Simulation summary

We ran rev-vdW-DF2 on the reaction HCOOH* → HCOO* + H* on Ru(0001) precovered with 1.9 chd per nm² (1.59 nm² cell, chd: 1,3-cyclohexadiene) (remark: this method missed its lab check on clean surfaces' barriers; any barrier to entering the layer is left out) and found that its apparent activation energy relative to the gas-phase reactant is -0.63 eV.